1. Si diffusion along the coincidence interface of Rh(111) with Si-terminated 3C-SiC(111), 4:3 heterointerface supercell, azimuthal angle 30°, misfit strain of 0.7% and 0.7% accommodated in SiC: RPBE (remark: the same calculation in r2SCAN missed its lab check; an idealized interface) Si_Rh–V_Rh pair migration barrier along [-101] 0.85 eV, Si_Rh–V_Rh pair migration barrier along [1-21] 0.85 eV, Si interstitial(cy) migration barrier along [-101] 1.04 eV, Si interstitial(cy) migration barrier along [1-21] 1.04 eV
2. rhombohedral Bi2Te3 (R-3m), Pd on Bi's site: HSE06 Pd–Te nearest-neighbour bond length for charge +1 2.70 angstrom, distance of the Pd atom from the lattice site, charge +1 0.37 angstrom, Pd–Te nearest-neighbour bond length for charge 0 2.70 angstrom, distance of the Pd atom from the lattice site, charge 0 0.30 angstrom, Pd–Te nearest-neighbour bond length for charge -1 2.67 angstrom, distance of the Pd atom from the lattice site, charge -1 0.28 angstrom
3. α-quartz GeO2 (P3121), F on O's site next to a vacancy of Ge, charge 0, spin 1/2, about C1 symmetry, nucleus: Ge with 4 O at 1.74 to 1.77 Å, 1.77 Å from the atom with the most spin: DD-PBE0 on HSE06 geometries ⁷³Ge quadrupolar coupling constant 5.22 MHz, ∫(ρ↑ − ρ↓) dV over the atom's Voronoi cell -0.005 electrons
4. bare (0001)-oriented Ru, band of the symmetric C-H stretch of CH2 bonded to C and three Ru (one mode per cell) at the reacting site after the step ZnEt2 → ZnEt* + Et*, slab model with a cell area of 1.0 nm²: PBEsol (remark: the product may have lower forms) ⟨d⟩ of the stretching bonds 1.186 angstrom
5. cubic Cu (#225), lanthanum substitutional (La_Cu): RPBE on r²SCAN geometries (remark: not checked against measurements) heat of solution of La from bulk lanthanum 1.66 eV
6. 4H-SiC, scandium-vacancy pair (Sc_Si–V_C), 4H polytype, charge -2, spin 1/2, on the hexagonal site of C and the quasi-cubic site of Si, about Cs symmetry, nucleus: Si with 4 C at 1.85 to 1.89 Å, 5.25 Å from the atom with the most spin, mean of 2 alike: HSE06 ∫(ρ↑ − ρ↓) dV over the atom's Voronoi cell 0.006 electrons, spin-up minus spin-down s occupation in the atom's PAW sphere 0.001 electrons, p-orbital spin population in the atom's PAW sphere 0.002 electrons, atomic d spin population ρd (PAW sphere) 0.001 electrons
7. zinc-blende InP (#216), tungsten substitutional on indium (W_In), charge-neutral, 1 unpaired spin: HSE06 (partly with r²SCAN force constants) + T-matrix and Boltzmann transport (remark: the same calculation in r2SCAN missed its lab check; leaves out scattering by the defect's spin or reorientation; from a small supercell, whose images affect the defect strongly) defect concentration at which κ_latt(300 K) is 10% below its defect-free value 6e+18 cm^-3, defect concentration at which κ_latt(300 K) is 50% below its defect-free value 9.2e+19 cm^-3
8. clean Ge(100)-p(2×2) with buckled dimers, N atom (bonded to 2 C and Hf) of intact adsorbed HfCp(NMe2)3, 0.78 nm⁻² coverage: r²SCAN ΔSCF on r²SCAN+rVV10 geometries (remark: its lab check passed, but had no case like this; partly dissociated, with a bond stretched by over 18%) BE(N 1s) relative to E_vac of the surface prior to adsorption (single-line experimental calibration) 402.99 eV